Calculated properties

Crystal	Symmetry	System	Method	Remark	Result	experimental value
intermetallic MnNi4	I4/m, #87	-	HSE06	doubtful: it relaxed to a cell whose proportions differ from the given one's by over 8%	density of states within about 0.4 eV of the Fermi level 0.352 states/eV per atom; spin polarisation near the Fermi level -37.07 %; largest spin moment on one atom 4.057 μB	Ni0.8Mn0.2 (alloy): ordered moment 0.98 μB (for Mn, 96 K, in 20 kOe field, neutron diffuse scattering)
Ta2V3Co	R-3m	-	HSE06	-	lowest optical phonon at the zone centre (negative if imaginary) 135.3 cm⁻¹	-
In4As3Sb	Pmm2, #25	-	HSE06	-	formation energy -0.31 eV/atom	-
SnSi2Ge3	I-4m2, #119	+2% [001] uniaxial strain, lateral dimensions fixed	WC	-	energy relative to the unstrained cell 3.249 meV/atom; uniaxial stress, positive in tension 2.283 GPa	-
lutetium carbide Lu5C	R-3m, #166	-	r2SCAN	-	density of states within about 0.2 eV of the Fermi level 1.073 states/eV per atom; shear modulus (Hill average) 30.83 GPa; Young's modulus (Hill average) 78.01 GPa; elastic constant C11 118.3 GPa; elastic constant C12 37.03 GPa; elastic constant C13 16.66 GPa	-
ZrGe (zirconium monogermanide)	Cmcm, #63	+3% (001) biaxial strain, out-of-plane dimension fixed	HSE12	-	lowest optical phonon at the zone centre (negative if imaginary) 92.27 cm⁻¹	-
tantalum tungsten silicide TaW2Si6	C222, #21	-	OFR2	doubtful: it includes the strain energy of another functional's geometry	formation energy -0.30 eV/atom	-
Cs2NaIrCl6	Fm-3m	-0.8% uniaxial strain along [110]	r²SCAN+D3(BJ)	-	lowest optical phonon at the zone centre (negative if imaginary) 55.01 cm⁻¹; mean electronic relative permittivity 3.136; long-wavelength refractive index (mean over directions) 1.771	-
intermetallic RhAgCu4	F-43m, #216	-	HSE06	-	calculated band gap 0.00 eV	-
MgBaC2O6	R-3, #148	-	PBEsol	without LO-TO splitting	highest zone-center phonon frequency 1439 cm-1	-
Cd4As5P3	P2	-	AM05	-	formation energy -0.05 eV/atom	-
Co3PtSi8	Pm-3m	-	SCAN	doubtful: it includes the strain energy of another functional's geometry	formation energy -0.47 eV/atom	-
Zn3CdSe3Te	P3m1, #156	uniaxial strain ∥ [11-20]: +1.5%	PBEsol	-	energy relative to the unstrained cell 0.875 meV/atom; uniaxial stress, positive in tension 0.802 GPa	-
LiHg2TlSe2S2	C2	-	AM05	doubtful: it includes the strain energy of another functional's geometry	energy of mixing from LiHg2TlS4 and LiHg2TlSe4 in the I-42m structure 1.580 meV/atom	-
intermetallic BaSrLi4	Immm, #71	-	MACE-MPA-0 (machine-learned potential)	-	lowest optical phonon at the zone centre (negative if imaginary) -53.54 cm⁻¹	-
BeMgCd2TeSe3	Cm	-	r2SCAN	-	hole mass (harmonic mean over directions) 0.390 m_e; highest zone-centre vibration of the computed cell 421.0 cm⁻¹; energy of mixing from BeMgCd2Te4 and BeMgCd2Se4 in the P-42m structure 15.47 meV/atom	-